Calculated properties

## pristine Cu(110), band of the umbrella of CH3 bonded to N (mixed with the antisymmetric deformation of CH3 bonded to Si; 2 modes per cell) at the reacting site after the step SiMe3(NMe2) → SiMe3* + NMe2*, 1.1 nm² cell
rev-vdW-DF2 results
remark: such values missed their lab check in r2SCAN+rVV10; the product may have lower forms
mean harmonic wavenumber weighted by IR intensity: 1385 1/cm

## monoclinic O2Zr, Mn_Zr, charge -1, spin 2, about C1 symmetry, nucleus: O with 1 Mn at 1.93 Å and 2 Zr at 2.06 Å, 1.93 Å from the atom with the most spin
hybrid DFT (HSE06) results
principal component of A(¹⁷O) with the smallest absolute value: -1.47 MHz
¹⁷O HFC principal value Aii (second largest in magnitude): -3.08 MHz
largest-magnitude principal value of the ¹⁷O hyperfine tensor: 4.22 MHz
core-polarization contribution to the ¹⁷O isotropic hyperfine coupling constant: -1.06 MHz

## luzonite Ga0.75Al0.25As, Ca_Ga, an ordered alloy
DD-RSH-CAM results
remark: this method missed its lab check
most positive stable charge: 0.00 e
lowest thermodynamically stable charge state: -1 e

## a-Ga-Zn-O (cation ratio Ga:Zn = 2:1), O atom (bonded to 3 Ga at 1.80 to 2.07 Å), defect-free, quenched sample 5
r2SCAN with semicore states results
remark: such values missed their lab check; a learned potential made the glass; the sign means little, as η is near 1
¹⁷O C_Q: 5.85 MHz

## a-In–Ga–Zn–O with cation ratio In:Ga:Zn = 1:4:1, O atom (neighbours Ga at 1.85 Å (which has 5 O), Ga at 1.86 Å (4 O), Zn at 2.05 Å (5 O), Ga at 2.07 Å (6 O)), defect-free, quenched sample 7, 1 eV broadening, energy scale calibrated to ZnO's measured peak
LAK with a full core hole on r2SCAN geometries results
remark: such values missed their lab check; a learned potential made the glass
rising-edge energy at 0.25 Mb in the O K-edge absorption spectrum: 533.26 eV
O K-edge XAS intensity-weighted average energy (IWAE, 528–548 eV): 539.46 eV
O K-edge NEXAFS peak position (1st of 4): 535.0 eV
O K-edge photoabsorption peak location (no. 2 of 4): 541.3 eV
E_peak (O K-edge absorption, peak 3 of 4): 543.7 eV
position of the 4th of 4 absorption peaks at the O K edge: 547.3 eV

## otherwise hydrogen-terminated Si(110) surface, band of the Si-H stretch of SiH bonded to three Si (2 modes per cell) beside the reacting site before the step PH3(g) → PH2* + H* (at two bonded surface atoms (bare Si and bare Si)), 1.3 nm² cell
DFT (PBEsol) results
remark: not checked against measurements
IIR per cell (E ⊥ surface): 16 km/mol

## low-cristobalite SiO2(101) (single-silanol coverage: 4.9 nm⁻²), band of the O-H stretch of OH bonded to B (one mode per cell) at the reacting site before the step B-O-H* + Hf(NMe2)4 → B-O-Hf(NMe2)3* + HNMe2 (earlier: BCl3 binds at O-H and loses Cl as HCl, then H2O replaces the grafted group's Cl with OH, releasing HCl (twice)), 1.6 nm² cell
DFT (PBEsol) results
⟨d⟩ of the stretching bonds: 0.973 Å

## the reaction hfac* + HCOOH* → Hhfac* + HCOO* on Rh(100), Hhfac: hexafluoroacetylacetone (enol), hfac: hexafluoroacetylacetonate
harmonic transition-state theory on rev-vdW-DF2 results
remark: this method missed its lab check on barriers
log10 kb (s⁻¹ per site, unit coverages) at 300 °C: 8.4

## Si-O bond breaking by H2O, with assistance from NH3, in the water-solvated Si(OSiH3)(OH)F-OSiH3 cluster model of SiO2, 3 further explicit waters, etchant at 1 mol/L, associative path
ωB97M-V/SMD//B3LYP-D4 results
remark: this method missed its lab check
free energy of activation ΔG_act (25 °C, max. rise from reactants or any prior minimum): 48.1 kJ mol⁻¹
log10(k_Eyring/s⁻¹) per bond at 25 °C with 1 mol/L etchant: 4.4
dilute-limit log k at 25 °C (k = second-order Eyring rate constant per bond in M⁻¹ s⁻¹): 4.4

## p(2×2)-reconstructed Ge(100) slab (initially adsorbate-free, tilted dimers) with Cl added at a surface density of 6.3 nm⁻², recoil ejection of GeCl from the surface, kick along the outward normal to the group GeCl as a whole, which has 3 Ge-Ge bonds to the surface and whose Ge lies 2.03 Å below the highest atom, 1.28 nm² cell at 0 K, one trajectory after a recoil of 6.591 eV
r2SCAN molecular dynamics results
z(15.8 fs) − z(0) for GeCl: 0.53 Å
z(32.64 fs) − z(0) for GeCl: 1.03 Å
z(51.77 fs) − z(0) for GeCl: 1.50 Å
z(78.95 fs) − z(0) for GeCl: 2.08 Å
z(105.03 fs) − z(0) for GeCl: 2.57 Å
z(131.23 fs) − z(0) for GeCl: 3.02 Å

## HfO2/SiO2 on Si0.75Ge0.25(001) strained to Si, O atom (bonded to 2 Si at 1.63 to 1.64 Å with an angle of 143°; 4.3 Å from the defect's centre; 0.6 Å into the amorphous SiO2 from the Si0.75Ge0.25/SiO2 interface at the channel's upper face) at a Si vacancy with added H (charge 0; spin moment 1 μB; 2.7 Å into the Si0.75Ge0.25 from the Si0.75Ge0.25/SiO2 interface at the channel's upper face) in a stack
PBEsol ΔSCF on HSE06 geometries results
remark: atoms' shifts narrowly missed their lab check; one small model of the interface; the alloy is an ordered stand-in
initial-state part of the O 1s shift relative to the mean line inside the amorphous SiO2 on the channel's upper face without the defect: -0.09 eV
final-state ΔEB of O 1s relative to the mean line in amorphous SiO2 on the channel's upper surface without the defect: -0.59 eV

## thermal ALD of Mo5Si3 on Si-terminated Mo5Si3(110) from MoOCl4, then SiH3N(CH3)2, doses: 10 Pa for 2 s then 100 Pa for 10 s, with 5 s purges
a mean-field microkinetic model on RPBE//rev-vdW-DF2 (worse than guessing on published processes) results
remark: this model missed its lab check; saturation is unsure, as dense layers rebuild the surface; no growth of Mo5Si3; that may be false, as this functional puts deposition too far uphill
net Mo GPC at 100 °C: 0.00 atoms/nm²
net Si GPC at 100 °C: 0.00 atoms/nm²

## 4H-SiC in P63mc, P on Si's site next to a vacancy of Si, on the hexagonal site of Si and the quasi-cubic site of Si, net spin 2 μB at charge +1 and 3 μB at charge 0, in a metastable form at charge +1
DD-r2SCAN results
remark: the same atoms are lower as another defect; may be a broken-symmetry spin state; the spin is unsure; such values missed their lab check
PL FWHM (0 K, electron capture, initial charge +1): 0.32 eV
emission FWHM at 0 K for hole capture in charge state 0: 0.36 eV

## splitting of surface-bound MoF5 into adsorbed MoF4 and one fluorine adatom on the silicon-terminated (110) face of Mo3Si precovered with 5.2 iodine atoms per square nanometer, 1.35 nm² cell
optB88-vdW//rev-vdW-DF2 results
remark: the same calculation in rev-vdW-DF2 missed its lab check on clean surfaces' barriers
activation energy from the adsorbed reactant: 0.54 eV
ETS relative to the gas-phase reactant: -1.69 eV
ΔEa,app (covered − clean), with gas-phase reference states: 1.01 eV

## Si2H6 adsorbed on Si0.5Ge0.5(100), with OH on each dimer's Si and H on its Ge, on alternate sides of the row, coverage 0.82 per nm², intact
r2SCAN+rVV10 results
remark: not checked against measurements; one random arrangement of the alloy; at best metastable, as a reacted form is lower in r2SCAN+rVV10
E_slab+ads − E_slab − E_ads,free: -0.46 eV

## C2SiTi3 in P63/mmc, No. 194, interstitial germanium diffusion
DFT (r2SCAN) results
Bader charge on Ge in the most stable configuration: -0.99 e
magnetic moment of the germanium atom in the minimum-energy configuration: 0 Bohr magnetons
relaxation volume Ω_rel of the lowest-energy state: 10.9 Å³
shortest Ge–Ti interatomic distance in the most stable configuration: 2.69 Å
shortest Ge–Si interatomic distance in the most stable configuration: 3.00 Å

## monoclinic HfO2 in P21/c, Nb on Hf's site next to interstitial H, net spin 0 μB at charge +2 and 1 μB at charge +1, in a metastable form at charge +1
DFT (r2SCAN) results
remark: the pair isn't bound at some charges; the host also self-traps holes; such values missed their lab check
emission FWHM at 0 K for hole capture in charge state +1: 0.54 eV

## SiH2I2* → SiH2I* + I* on Ru/Si-terminated CsCl-type RuSi(110) with 12.3 F/nm² preadsorbed, 0.97 nm² cell
rev-vdW-DF2 results
remark: this method missed its lab check on clean surfaces' barriers; the surface itself rearranges; the layer rearranges into a lower form than its reference; an adsorbed state may be short-lived; it may split as it lands; the layer has a lower arrangement that the search missed; counts from the reactant's rearranged layer; the top may be too high, as its layer is in a higher form than the reactant's; may include a further rebuilding of the surface; only an estimate, as no saddle converged; further bonds break past the saddle
activation energy from the adsorbed reactant: 1.53 eV

## a-Ga-Zn-O (cation ratio Ga:Zn = 1:2), Zn atom (bonded to 4 O; 2.34 Å from the defect) at interstitial H (charge +1; as a hydroxyl; nearest metals Zn at 2.3 Å, Zn at 2.4 Å, Ga at 2.6 Å, Zn at 2.7 Å and Zn at 3.1 Å)
DFT (r2SCAN) results
remark: not checked against measurements; a learned potential made the glass; includes a lasting rearrangement of the glass; without the cell's charged background, about 0.2 eV higher per unit of positive charge; with the core hole its sign may differ
ΔEB(Zn 1s, initial state) with respect to the pristine-film Zn average: -0.36 eV
initial-state zinc 1s core-electron binding energy minus that of the same atom without the defect: -0.17 eV

## germanium dangling bond with three germanium neighbors after oxygen addition, close to the interface of GeO2 with Ge(001), 1.4 Å into the Ge from interface 2
hybrid DFT (HSE06) results
remark: one site in one model; the passivant also bonds to other atoms
net spin magnetic moment in charge state -1: 0.00 Bohr magnetons
nearest-neighbour distance of the O atom (O–Ge), q = -1: 1.746 Å
q_IAO(O), charge state -1: -0.80 e

## gaseous Ru(acac)(CO)2, name: (acetylacetonato)dicarbonylruthenium
G0W0@ωB97X-D3(BJ)//ωB97X-D3(BJ) results
remark: not checked against measurements
binding energy of occupied level 19 counted down from the HOMO, degenerate levels counted once: 15.5 eV
binding energy of occupied level 20 counted down from the HOMO, degenerate levels counted once: 15.5 eV
binding energy of occupied level 21 counted down from the HOMO, degenerate levels counted once: 15.8 eV
binding energy of occupied level 22 counted down from the HOMO, degenerate levels counted once: 16.3 eV
binding energy of occupied level 23 counted down from the HOMO, degenerate levels counted once: 16.8 eV
binding energy of occupied level 24 counted down from the HOMO, degenerate levels counted once: 17.8 eV

## zircon-type HfO4Si, nearest-neighbor La_Hf–V_O pair, charge +2, spin 1/2, about C1 symmetry, nucleus: Si with 4 O at 1.60 to 1.65 Å, 1.65 Å from the atom with the most spin
hybrid DFT (HSE06) results
remark: the defect's images may have set the spin's place; the isotropic part lacks core polarization
²⁹Si A-tensor principal component of least magnitude: 24.0 MHz
²⁹Si principal hyperfine coupling constant (intermediate in magnitude): 26.2 MHz
largest-magnitude principal component of A(²⁹Si): 27.1 MHz

## aqueous Si(OH)3-OPO(OH)2 + HF reaction (Si–O cleavage, cluster model of phosphosilicate glass), 3 further explicit waters, etchant at 1 mol/L, associative path
DLPNO-CCSD(T)/CBS//B3LYP-D4 plus ωB97M-V/SMD solvation results
remark: this method missed its lab check
Gibbs energy of the addition intermediate at 25 °C measured from the isolated reactants: -15.6 kJ mol⁻¹

## Co/Si-terminated CoSi(100) with one Si atom in the outermost plane replaced by Ir
rev-vdW-DF2 results
remark: this method missed its lab check on pure metals
impurity segregation energy, E(this site) − E(same site type 4.4 Å deep): -0.47 eV